Simulation summary

When electrons in ZnV2O2F8 (space group P-1) is calculated with r2SCAN + SOC (remark: The electrons are so heavy that they may hop rather than move in bands, which the calculation assumes), the S (300 K, doping 1e+18 cm⁻³) is -816 uV/K, the S (300 K, doping 1e+19 cm⁻³) is -618 uV/K, the S (300 K, doping 1e+20 cm⁻³) is -420 uV/K and the S (300 K, doping 1e+21 cm⁻³) is -224 uV/K.
When conduction-band electrons in AuAlS2 (space group No. 166) is calculated with HSE06 + SOC, the S (300 K, doping 1e+18 cm⁻³) is -453 uV/K, the S (300 K, doping 1e+19 cm⁻³) is -259 uV/K, the S (300 K, doping 1e+20 cm⁻³) is -95 uV/K and the S (300 K, doping 1e+21 cm⁻³) is -22 uV/K.
We ran HSE06 + SOC on electrons in ZnInGaSe4 (space group I-4) and found that its S (300 K, doping 1e+18 cm⁻³) is -258 uV/K, its S (300 K, doping 1e+19 cm⁻³) is -97 uV/K and its S (300 K, doping 1e+20 cm⁻³) is -26 uV/K.
We ran r2SCAN + SOC on hole-type charge carriers in MoSeS (space group No. 164) (remark: The undoped crystal's own electrons and holes change the coefficient by 10 μV/K or more up to 10¹⁹ per cm³ at 900 K, and the second set's often at heavier doping and lower temperature too. Those values hang on the gap, and on giving electrons and holes the same relaxation time. r2SCAN usually makes a gap too narrow. HSE06 gives these bands a gap of 1.29 eV) and found that its S (300 K, doping 1e+18 cm⁻³) is 500 uV/K, its S (300 K, doping 1e+19 cm⁻³) is 304 uV/K, its S (300 K, doping 1e+20 cm⁻³) is 127 uV/K and its S (300 K, doping 1e+21 cm⁻³) is 18 uV/K.
When conduction-band electrons in Cu2ZnSnTeSe3 (space group No. 8) is calculated with r2SCAN + SOC (remark: The undoped crystal's own electrons and holes change the coefficient by 10 μV/K or more up to 10¹⁹ per cm³ at 300 K, up to 10¹⁹ at 600 K and up to 10²⁰ at 900 K, and the second set's often at heavier doping and lower temperature too. Those values hang on the overlap, and on giving electrons and holes the same relaxation time. r2SCAN can close a real gap. HSE06 gives these bands a gap of 0.48 eV), the S (300 K, doping 1e+18 cm⁻³) is -44 uV/K, the S (300 K, doping 1e+19 cm⁻³) is -104 uV/K and the S (300 K, doping 1e+20 cm⁻³) is -55 uV/K.
We ran r2SCAN + SOC on holes in NaLaMgWO6 (space group C2/m) and found that its S (300 K, doping 1e+18 cm⁻³) is 732 uV/K, its S (300 K, doping 1e+19 cm⁻³) is 534 uV/K, its S (300 K, doping 1e+20 cm⁻³) is 337 uV/K and its S (300 K, doping 1e+21 cm⁻³) is 151 uV/K.
When electrons in MgZn2(AsO4)2 (space group P21/c) is calculated with HSE06 + SOC, the S (300 K, doping 1e+18 cm⁻³) is -373 uV/K, the S (300 K, doping 1e+19 cm⁻³) is -186 uV/K and the S (300 K, doping 1e+20 cm⁻³) is -55 uV/K.
We ran HSE06 + SOC on hole-type charge carriers in SrSnS2 (space group No. 8) and found that its S (300 K, doping 1e+18 cm⁻³) is 352 uV/K, its S (300 K, doping 1e+19 cm⁻³) is 162 uV/K and its S (300 K, doping 1e+20 cm⁻³) is 50 uV/K.
When hole-type charge carriers in PbMgF6 (space group No. 148) is calculated with HSE06 + SOC (remark: The holes are so heavy that they may hop rather than move in bands, which the calculation assumes), the S (300 K, doping 1e+18 cm⁻³) is 844 uV/K, the S (300 K, doping 1e+19 cm⁻³) is 646 uV/K, the S (300 K, doping 1e+20 cm⁻³) is 448 uV/K and the S (300 K, doping 1e+21 cm⁻³) is 250 uV/K.
When electrons in SrY2O4 (space group Fd-3m) is calculated with r2SCAN + SOC, the S (300 K, doping 1e+18 cm⁻³) is -396 uV/K, the S (300 K, doping 1e+19 cm⁻³) is -206 uV/K, the S (300 K, doping 1e+20 cm⁻³) is -65 uV/K and the S (300 K, doping 1e+21 cm⁻³) is -35 uV/K.
When holes in Cd2ZnS3 (space group Imm2) is calculated with HSE06 + SOC, the S (300 K, doping 1e+18 cm⁻³) is 526 uV/K, the S (300 K, doping 1e+19 cm⁻³) is 334 uV/K, the S (300 K, doping 1e+20 cm⁻³) is 176 uV/K and the S (300 K, doping 1e+21 cm⁻³) is 68 uV/K.
We ran r2SCAN + SOC on hole-type charge carriers in anatase HfO2 and found that its S (300 K, doping 1e+18 cm⁻³) is 704 uV/K, its S (300 K, doping 1e+19 cm⁻³) is 507 uV/K, its S (300 K, doping 1e+20 cm⁻³) is 317 uV/K and its S (300 K, doping 1e+21 cm⁻³) is 165 uV/K.
When electrons in Zn2SnSiN4 (space group Pmn21) is calculated with r2SCAN + SOC, the S (300 K, doping 1e+18 cm⁻³) is -302 uV/K, the S (300 K, doping 1e+19 cm⁻³) is -128 uV/K and the S (300 K, doping 1e+20 cm⁻³) is -35 uV/K.
When electrons in LaAlTeO6 (space group P-31c) is calculated with HSE06 + SOC, the S (300 K, doping 1e+18 cm⁻³) is -432 uV/K, the S (300 K, doping 1e+19 cm⁻³) is -240 uV/K, the S (300 K, doping 1e+20 cm⁻³) is -91 uV/K and the S (300 K, doping 1e+21 cm⁻³) is -28 uV/K.
When hole-type charge carriers in CuRhO2 (space group No. 194) is calculated with r2SCAN + SOC (remark: The undoped crystal's own electrons and holes change the coefficient by 10 μV/K or more up to 10¹⁹ per cm³ at 900 K, and the second set's often at heavier doping and lower temperature too. Those values, of which some even have their sign reversed, hang on the gap, and on giving electrons and holes the same relaxation time. r2SCAN usually makes a gap too narrow. HSE06 gives these bands a gap of 2.25 eV), the S (300 K, doping 1e+18 cm⁻³) is 686 uV/K, the S (300 K, doping 1e+19 cm⁻³) is 488 uV/K, the S (300 K, doping 1e+20 cm⁻³) is 296 uV/K and the S (300 K, doping 1e+21 cm⁻³) is 128 uV/K.
When hole-type charge carriers in Y2AgP2O (space group No. 12) is calculated with HSE06 + SOC, the S (300 K, doping 1e+18 cm⁻³) is 478 uV/K, the S (300 K, doping 1e+19 cm⁻³) is 286 uV/K, the S (300 K, doping 1e+20 cm⁻³) is 125 uV/K and the S (300 K, doping 1e+21 cm⁻³) is 28 uV/K.
When hole-type charge carriers in ZrS2 (space group No. 186) is calculated with r2SCAN + SOC (remark: The undoped crystal's own electrons and holes change the coefficient by 10 μV/K or more up to 10¹⁸ per cm³ at 900 K, and the second set's often at heavier doping and lower temperature too. Those values hang on the gap, and on giving electrons and holes the same relaxation time. r2SCAN usually makes a gap too narrow. HSE06 gives these bands a gap of 1.77 eV), the S (300 K, doping 1e+18 cm⁻³) is 594 uV/K, the S (300 K, doping 1e+19 cm⁻³) is 395 uV/K, the S (300 K, doping 1e+20 cm⁻³) is 197 uV/K and the S (300 K, doping 1e+21 cm⁻³) is 53 uV/K.
When conduction-band electrons in orthorhombic SnS (space group No. 62) is calculated with r2SCAN + SOC (remark: The undoped crystal's own electrons and holes change the coefficient by 10 μV/K or more up to 10¹⁸ per cm³ at 900 K, and the second set's often at heavier doping and lower temperature too. Those values hang on the gap, and on giving electrons and holes the same relaxation time. r2SCAN usually makes a gap too narrow. HSE06 gives these bands a gap of 1.17 eV), the S (300 K, doping 1e+18 cm⁻³) is -390 uV/K, the S (300 K, doping 1e+19 cm⁻³) is -200 uV/K, the S (300 K, doping 1e+20 cm⁻³) is -70 uV/K and the S (300 K, doping 1e+21 cm⁻³) is -40 uV/K.
We ran r2SCAN + SOC on hole-type charge carriers in Sn4SeS3 (space group No. 6) (remark: The undoped crystal's own electrons and holes change the coefficient by 10 μV/K or more up to 10¹⁸ per cm³ at 900 K, and the second set's often at heavier doping and lower temperature too. Those values hang on the gap, and on giving electrons and holes the same relaxation time. r2SCAN usually makes a gap too narrow. HSE06 gives these bands a gap of 0.99 eV) and found that its S (300 K, doping 1e+18 cm⁻³) is 496 uV/K, its S (300 K, doping 1e+19 cm⁻³) is 297 uV/K, its S (300 K, doping 1e+20 cm⁻³) is 99 uV/K and its S (300 K, doping 1e+21 cm⁻³) is 35 uV/K.
We ran HSE06 + SOC on electrons in C16H16CdN6O8 (space group P-1) (remark: The electrons are so heavy that they may hop rather than move in bands, which the calculation assumes) and found that its S (300 K, doping 1e+18 cm⁻³) is -727 uV/K, its S (300 K, doping 1e+19 cm⁻³) is -529 uV/K, its S (300 K, doping 1e+20 cm⁻³) is -330 uV/K and its S (300 K, doping 1e+21 cm⁻³) is -122 uV/K.
We ran HSE06 + SOC on electrons in Sr5P4 (space group Cmce) and found that its S (300 K, doping 1e+18 cm⁻³) is -696 uV/K, its S (300 K, doping 1e+19 cm⁻³) is -498 uV/K, its S (300 K, doping 1e+20 cm⁻³) is -303 uV/K and its S (300 K, doping 1e+21 cm⁻³) is -122 uV/K.
When conduction-band electrons in Zn8TeSe7 (space group No. 216) is calculated with HSE06 + SOC, the S (300 K, doping 1e+18 cm⁻³) is -242 uV/K, the S (300 K, doping 1e+19 cm⁻³) is -87 uV/K and the S (300 K, doping 1e+20 cm⁻³) is -23 uV/K.
When conduction-band electrons in C4H6FKN2O6S (space group No. 2) is calculated with HSE06 + SOC (remark: The electrons are so heavy that they may hop rather than move in bands, which the calculation assumes), the S (300 K, doping 1e+18 cm⁻³) is -732 uV/K, the S (300 K, doping 1e+19 cm⁻³) is -533 uV/K, the S (300 K, doping 1e+20 cm⁻³) is -334 uV/K and the S (300 K, doping 1e+21 cm⁻³) is -127 uV/K.
We ran HSE06 + SOC on hole-type charge carriers in orthorhombic PbCl2 and found that its S (300 K, doping 1e+18 cm⁻³) is 658 uV/K, its S (300 K, doping 1e+19 cm⁻³) is 460 uV/K, its S (300 K, doping 1e+20 cm⁻³) is 266 uV/K and its S (300 K, doping 1e+21 cm⁻³) is 100 uV/K.
When holes in ThAl4C4 (space group I4/m) is calculated with HSE06 + SOC, the S (300 K, doping 1e+18 cm⁻³) is 480 uV/K, the S (300 K, doping 1e+19 cm⁻³) is 295 uV/K, the S (300 K, doping 1e+20 cm⁻³) is 158 uV/K and the S (300 K, doping 1e+21 cm⁻³) is 64 uV/K.
We ran r2SCAN + SOC on conduction-band electrons in LiBiO2 (space group No. 72) and found that its S (300 K, doping 1e+18 cm⁻³) is -564 uV/K, its S (300 K, doping 1e+19 cm⁻³) is -366 uV/K, its S (300 K, doping 1e+20 cm⁻³) is -170 uV/K and its S (300 K, doping 1e+21 cm⁻³) is -39 uV/K.
When holes in AgPb2Br5 (space group C2/c) is calculated with r2SCAN + SOC, the S (300 K, doping 1e+18 cm⁻³) is 555 uV/K, the S (300 K, doping 1e+19 cm⁻³) is 357 uV/K, the S (300 K, doping 1e+20 cm⁻³) is 161 uV/K and the S (300 K, doping 1e+21 cm⁻³) is 26 uV/K.
We ran HSE06 + SOC on conduction-band electrons in delafossite CuAlO2 (space group No. 166) and found that its S (300 K, doping 1e+18 cm⁻³) is -465 uV/K, its S (300 K, doping 1e+19 cm⁻³) is -270 uV/K, its S (300 K, doping 1e+20 cm⁻³) is -106 uV/K and its S (300 K, doping 1e+21 cm⁻³) is -62 uV/K.
We ran r2SCAN + SOC on conduction-band electrons in BaMg3Sn2 (space group No. 12) (remark: The undoped crystal's own electrons and holes change the coefficient by 10 μV/K or more up to 10²¹ per cm³ at 300 K, up to 10²¹ at 600 K and up to 10²¹ at 900 K, and the second set's often at heavier doping and lower temperature too. Those values, of which some even have their sign reversed, hang on the overlap, and on giving electrons and holes the same relaxation time. r2SCAN can close a real gap. HSE06 gives these bands no gap) and found that its S (300 K, doping 1e+18 cm⁻³) is 11 uV/K, its S (300 K, doping 1e+19 cm⁻³) is 11 uV/K, its S (300 K, doping 1e+20 cm⁻³) is 10 uV/K and its S (300 K, doping 1e+21 cm⁻³) is -1 uV/K.
When holes in K3Nb3O6(BO3)2 (space group P31m) is calculated with HSE06 + SOC, the S (300 K, doping 1e+18 cm⁻³) is 750 uV/K, the S (300 K, doping 1e+19 cm⁻³) is 552 uV/K, the S (300 K, doping 1e+20 cm⁻³) is 355 uV/K and the S (300 K, doping 1e+21 cm⁻³) is 168 uV/K.
We ran r2SCAN + SOC on hole-type charge carriers in InSe2 (space group No. 12) (remark: The undoped crystal's own electrons and holes change the coefficient by 10 μV/K or more up to 10¹⁸ per cm³ at 600 K and up to 10¹⁹ at 900 K, and the second set's often at heavier doping and lower temperature too. Those values, of which some even have their sign reversed, hang on the gap, and on giving electrons and holes the same relaxation time. r2SCAN usually makes a gap too narrow. HSE06 gives these bands a gap of 0.87 eV) and found that its S (300 K, doping 1e+18 cm⁻³) is 532 uV/K, its S (300 K, doping 1e+19 cm⁻³) is 335 uV/K, its S (300 K, doping 1e+20 cm⁻³) is 152 uV/K and its S (300 K, doping 1e+21 cm⁻³) is 33 uV/K.
We ran HSE06 + SOC on electrons in SrLa2Ta2N6 (space group I4/mmm) and found that its S (300 K, doping 1e+18 cm⁻³) is -560 uV/K, its S (300 K, doping 1e+19 cm⁻³) is -362 uV/K, its S (300 K, doping 1e+20 cm⁻³) is -171 uV/K and its S (300 K, doping 1e+21 cm⁻³) is -33 uV/K.